DFT results

formula & space group & case & theory & remark & result \\
\hline
Cu2Ga2Se3S & C2 & S vacancy & HSE06 & - & transition level above valence band (-1/-2) 1.41 eV; transition level below conduction band (-1/-2) 0.13 eV \\
AgNb(PO4)2 & #12 & substitutional nitrogen impurity at the oxygen site (N_O), crystallographic position 8j, x/a = 0.08, y/b = 0.26, z/c = 0.67 & HSE06 & further charges may be stable & transition level above valence band (0/-1) 0.65 eV; transition level below conduction band (0/-1) 2.35 eV \\
CaF2 & #225 & fluorine–oxygen defect pair (F_i–O_F) & r2SCAN & O_F–F_i(-2) is lower with its parts further apart & transition level above valence band (-1/-2) 3.76 eV \\
HfZrO4 & #7 & scandium–lanthanum defect pair (Sc_Hf–La_Zr), ordered alloy structure & PBE0 & the host may rearrange around La_Zr–Sc_Hf(+1) & transition level above valence band (+1/0) 1.04 eV \\
α-Al2O3 & - & vacancy–germanium defect pair (V_O–Ge_Al) & HSE06 & Ge_Al–v_O can rearrange into a lower defect & transition level above valence band (-1/-2) 6.66 eV; transition level below conduction band (-1/-2) 1.44 eV \\
Sr2Hf3O8 & C2/m & interstitial O & r2SCAN with HSE06 band edges & - & transition level above valence band (-1/-2) 3.52 eV; transition level below conduction band (-1/-2) 2.43 eV \\
MgO & - & substitutional sulfur impurity at the oxygen site (S_O) & r2SCAN with HSE06 band edges & further charges may be stable & transition level above valence band (+1/0) 1.17 eV; transition level below conduction band (+1/0) 5.38 eV \\
triclinic RuP4 & - & ruthenium monovacancy (V_Ru), on the 2i (0.06, 0.63, 0.33) site & r2SCAN with HSE06 band edges & further charges may be stable & transition level above valence band (-1/-2) 1.26 eV; transition level below conduction band (-1/-2) 0.66 eV \\
Lu2Sn2O7 & Fd-3m & Sn on Lu's site & r2SCAN with HSE06 band edges & - & transition level above valence band (+1/-1) 2.98 eV; transition level below conduction band (+1/-1) 1.44 eV \\
Ba2VN3 & #64 & substitutional silicon impurity at the vanadium site (Si_V) & HSE06 & - & transition level above valence band (+1/0) 0.15 eV; transition level below conduction band (+1/0) 2.25 eV; transition level above valence band (0/-1) 0.57 eV; transition level below conduction band (0/-1) 1.83 eV \\
tilasite (CaMg(AsO4)F) & - & arsenic monovacancy (V_As) & r2SCAN with HSE06 band edges & - & transition level above valence band (-3/-4) 5.17 eV; transition level below conduction band (-3/-4) 1.14 eV; transition level above valence band (-4/-5) 5.64 eV; transition level below conduction band (-4/-5) 0.67 eV \\
Rb2Cu2TiS4 & P42/mcm & Co on Cu's site & HSE06 & further charges may be stable & transition level above valence band (+1/0) 0.85 eV; transition level below conduction band (+1/0) 1.78 eV \\